Computed values

We ran ωB97X-D3(BJ) on the gas-phase abstraction Ti(N(CH3)2)2Cl2 + SiCl3 → Ti(N(CH3)2)2Cl + SiCl4 and found that its partial atomic charge (Hirshfeld) on Ti in product 1 is 0.46 e, its new Si–Cl bond length in the second product is 2.02 Å, its Mayer bond order between the newly bonded Si and Cl atoms in the second product is 1.25 and its charge on the silicon centre in the second product by Hirshfeld partitioning is 0.34 e. When the gas-phase abstraction Ti(CH3)2Cp2 + OH → Ti(CH2)(CH3)Cp2 + H2O is calculated with ωB97X-D3(BJ), the partial atomic charge (Hirshfeld) on Ti in product 1 is 0.31 e, the new O–H bond length in the second product is 0.96 Å, the Mayer bond order between the newly bonded O and H atoms in the second product is 1.00 and the charge on the oxygen centre in the second product by Hirshfeld partitioning is -0.33 e.